DFT-r2SCAN predicts that the 197Au Mössbauer effect in Pt2AuZn2 (space group P4/mbm, no. 127) has an electric quadrupole splitting at the gold nucleus of 0.80 mm/s, a principal EFG component Vzz at the Au site of 7.50 ×10²¹ V/m² and a (Vxx − Vyy)/Vzz at the Au site of 0.00.